rhombohedral AlGaSb2 (R3m)
functional: Boltzmann equation in r²SCAN+rVV10
relative coherence contribution to the lattice thermal conductivity at room temperature (BTE, r2SCAN): 0.13 %
κL,max/κL,min at room temperature (r2SCAN, BTE): 1.09
r2SCAN BTE phonon thermal conductivity κph in the direction of poorest heat conduction at room temperature: 38.05 W/(m K)
mean relative phonon linewidth at room temperature (BTE, r2SCAN): 0.39 %
κl,avg (300 K, phonon BTE, r2SCAN): 40.24 W/(m K)

orthorhombic ZnHgTe2 (Pna21)
functional: Boltzmann equation in r²SCAN
relative coherence contribution to the lattice thermal conductivity at room temperature (BTE, r2SCAN): 9.45 %
κL,max/κL,min at room temperature (r2SCAN, BTE): 1.23
r2SCAN BTE phonon thermal conductivity κph in the direction of poorest heat conduction at room temperature: 0.84 W/(m K)
mean relative phonon linewidth at room temperature (BTE, r2SCAN): 4.11 %
κl,avg (300 K, phonon BTE, r2SCAN): 0.92 W/(m K)

SnCdP2 chalcopyrite
functional: Boltzmann equation in r²SCAN+rVV10
relative coherence contribution to the lattice thermal conductivity at room temperature (BTE, r2SCAN): 1.00 %
κL,max/κL,min at room temperature (r2SCAN, BTE): 1.02
r2SCAN BTE phonon thermal conductivity κph in the direction of poorest heat conduction at room temperature: 16.57 W/(m K)
mean relative phonon linewidth at room temperature (BTE, r2SCAN): 0.50 %
average lattice thermal conductivity at room temperature (r2SCAN+rVV10): 16.7 W/(m K)
lab value: thermal conductivity 14 W/(m K) (chalcopyrite, 300 K)

rock-salt MgSe (Fm-3m)
functional: Boltzmann equation in r²SCAN+rVV10
relative coherence contribution to the lattice thermal conductivity at room temperature (BTE, r2SCAN): 0.96 %
κL,max/κL,min at room temperature (r2SCAN, BTE): 1.00
r2SCAN BTE phonon thermal conductivity κph in the direction of poorest heat conduction at room temperature: 12.15 W/(m K)
mean relative phonon linewidth at room temperature (BTE, r2SCAN): 2.87 %
average lattice thermal conductivity at room temperature (r2SCAN+rVV10): 12.2 W/(m K)

trigonal CoBO3 (P-31c)
functional: Boltzmann equation in r²SCAN
relative coherence contribution to the lattice thermal conductivity at room temperature (BTE, r2SCAN): 0.98 %
κL,max/κL,min at room temperature (r2SCAN, BTE): 1.16
minimum over directions of the r2SCAN lattice thermal conductivity (LTC) at room temperature: 46.7 W/(m K)
mean relative phonon linewidth at room temperature (BTE, r2SCAN): 0.49 %
κl,avg (300 K, phonon BTE, r2SCAN): 51.85 W/(m K)

La3In2Ga3O12 (Ia-3d)
functional: Boltzmann equation in r²SCAN
relative coherence contribution to the lattice thermal conductivity at room temperature (BTE, r2SCAN): 13.19 %
κL,max/κL,min at room temperature (r2SCAN, BTE): 1.00
r2SCAN BTE phonon thermal conductivity κph in the direction of poorest heat conduction at room temperature: 7.58 W/(m K)
mean relative phonon linewidth at room temperature (BTE, r2SCAN): 1.54 %
κl,avg (300 K, phonon BTE, r2SCAN): 7.58 W/(m K)
r2SCAN orientationally averaged lattice thermal conductivity κ_lat for 20 nm grains at room temperature: 2.3 W/(m K)

trigonal Bi2CaO6 (P-31m)
functional: Boltzmann equation in r²SCAN
relative coherence contribution to the lattice thermal conductivity at room temperature (BTE, r2SCAN): 3.03 %
κL,max/κL,min at room temperature (r2SCAN, BTE): 2.20
r2SCAN BTE phonon thermal conductivity κph in the direction of poorest heat conduction at room temperature: 3.74 W/(m K)
mean relative phonon linewidth at room temperature (BTE, r2SCAN): 1.51 %
κl,avg (300 K, phonon BTE, r2SCAN): 6.74 W/(m K)

orthorhombic AlGe2Si2As (Pmn21)
functional: Boltzmann equation in r²SCAN+rVV10
relative coherence contribution to the lattice thermal conductivity at room temperature (BTE, r2SCAN): 0.60 %
κL,max/κL,min at room temperature (r2SCAN, BTE): 1.76
r2SCAN BTE phonon thermal conductivity κph in the direction of poorest heat conduction at room temperature: 31.29 W/(m K)
mean relative phonon linewidth at room temperature (BTE, r2SCAN): 0.35 %
average lattice thermal conductivity at room temperature (r2SCAN+rVV10): 41.7 W/(m K)

MgGaON (Pca21)
functional: Boltzmann equation in r²SCAN
relative coherence contribution to the lattice thermal conductivity at room temperature (BTE, r2SCAN): 0.48 %
κL,max/κL,min at room temperature (r2SCAN, BTE): 1.58
r2SCAN BTE phonon thermal conductivity κph in the direction of poorest heat conduction at room temperature: 41.44 W/(m K)
mean relative phonon linewidth at room temperature (BTE, r2SCAN): 0.42 %
κl,avg (300 K, phonon BTE, r2SCAN): 54.06 W/(m K)
r2SCAN orientationally averaged lattice thermal conductivity κ_lat for 20 nm grains at room temperature: 10.6 W/(m K)

orthorhombic GeO (P212121)
functional: Boltzmann equation in r²SCAN
relative coherence contribution to the lattice thermal conductivity at room temperature (BTE, r2SCAN): 9.02 %
maximum-to-minimum directional phonon thermal conductivity ratio at room temperature from the r²SCAN functional: 1.1
minimum over directions of the r2SCAN lattice thermal conductivity (LTC) at room temperature: 2.58 W/(m K)
mean fractional phonon linewidth ⟨Γ/ω⟩ at room temperature from r²SCAN: 2.8 %
κl,avg (300 K, phonon BTE, r2SCAN): 2.64 W/(m K)

monoclinic Bi4Pb7Se13 (C2/m)
functional: Boltzmann equation in r²SCAN+rVV10
relative coherence contribution to the lattice thermal conductivity at room temperature (BTE, r2SCAN): 42.00 %
κL,max/κL,min at room temperature (r2SCAN, BTE): 2.59
r2SCAN BTE phonon thermal conductivity κph in the direction of poorest heat conduction at room temperature: 0.36 W/(m K)
mean relative phonon linewidth at room temperature (BTE, r2SCAN): 6.30 %
κl,avg (300 K, phonon BTE, r2SCAN): 0.64 W/(m K)

ZnGa2GeN4 (Pc)
functional: Boltzmann equation in r²SCAN
relative coherence contribution to the lattice thermal conductivity at room temperature (BTE, r2SCAN): 0.24 %
κL,max/κL,min at room temperature (r2SCAN, BTE): 1.12
minimum over directions of the r2SCAN lattice thermal conductivity (LTC) at room temperature: 86.9 W/(m K)
mean relative phonon linewidth at room temperature (BTE, r2SCAN): 0.41 %
κl,avg (300 K, phonon BTE, r2SCAN): 90.81 W/(m K)

monoclinic AsS2 (P21)
functional: Boltzmann equation in r²SCAN+rVV10
relative coherence contribution to the lattice thermal conductivity at room temperature (BTE, r2SCAN): 5.83 %
κL,max/κL,min at room temperature (r2SCAN, BTE): 1.96
r2SCAN BTE phonon thermal conductivity κph in the direction of poorest heat conduction at room temperature: 1.21 W/(m K)
mean relative phonon linewidth at room temperature (BTE, r2SCAN): 1.60 %
average lattice thermal conductivity at room temperature (r2SCAN+rVV10): 1.7 W/(m K)

monoclinic NbSeBr3 (P2/c)
functional: Boltzmann equation in r²SCAN+rVV10
relative coherence contribution to the lattice thermal conductivity at room temperature (BTE, r2SCAN): 9.00 %
κL,max/κL,min at room temperature (r2SCAN, BTE): 3.98
r2SCAN BTE phonon thermal conductivity κph in the direction of poorest heat conduction at room temperature: 0.41 W/(m K)
mean relative phonon linewidth at room temperature (BTE, r2SCAN): 2.30 %
κl,avg (300 K, phonon BTE, r2SCAN): 0.93 W/(m K)

CsSnBi (Imm2)
functional: Boltzmann equation in r²SCAN
relative coherence contribution to the lattice thermal conductivity at room temperature (BTE, r2SCAN): 12.00 %
κL,max/κL,min at room temperature (r2SCAN, BTE): 1.04
r2SCAN BTE phonon thermal conductivity κph in the direction of poorest heat conduction at room temperature: 0.24 W/(m K)
mean relative phonon linewidth at room temperature (BTE, r2SCAN): 5.40 %
average κL (r2SCAN, 300 K): 0.25 W/(m K)

CuBS2 (I-42d)
functional: Boltzmann equation in r²SCAN
relative coherence contribution to the lattice thermal conductivity at room temperature (BTE, r2SCAN): 1.93 %
κL,max/κL,min at room temperature (r2SCAN, BTE): 1.16
minimum over directions of the r2SCAN lattice thermal conductivity (LTC) at room temperature: 11.0 W/(m K)
mean relative phonon linewidth at room temperature (BTE, r2SCAN): 1.60 %
κl,avg (300 K, phonon BTE, r2SCAN): 11.60 W/(m K)